DFT results

crystal & case & functional & remark & log10 of the defect's diffusivity in cm²/s (at 100 °C, Fermi level at the conduction band minimum, with trapping at charge 0) & log10 of the defect's diffusivity in cm²/s (at 200 °C, Fermi level at the conduction band minimum, with trapping at charge 0) & log10 of the defect's diffusivity in cm²/s (at 300 °C, Fermi level at the conduction band minimum, with trapping at charge 0) & log10 of the defect's diffusivity in cm²/s (at 400 °C, Fermi level at the conduction band minimum, with trapping at charge 0) \\
\hline
missing oxygen atom in a low-density amorphous InGaZnO4 network of 5.53 g/cm³ & 168-atom sample no. 2 & HSE06 (relaxed in HSE06) + transition-state theory with r²SCAN prefactors & a learned potential made the glass; not checked against measurements & -23.4 & -18.9 & -16.1 & -14.1 \\